Crystal & System & Functional & F restoring force (t = 6.78 fs) [eV/Å] & F restoring force (t = 14.87 fs) [eV/Å] & F restoring force (t = 23.87 fs) [eV/Å] & F restoring force (t = 35.87 fs) [eV/Å] & F restoring force (t = 49.37 fs) [eV/Å] & F restoring force (t = 65.87 fs) [eV/Å] \\
\hline
slab of Si(100)-(2×1) with each dimer atom capped by one H and 0.8 caps per nm² subsequently exchanged for F & recoil ejection of F from the surface, one trajectory with 6.766 eV imparted along the outward normal to the topmost atom, F, held to the surface by 1 F-Si bond, 1.18 nm² surface cell at 0 K & r2SCAN molecular dynamics & 3.79 & 2.94 & 2.12 & 1.14 & 0.56 & 0.28 \\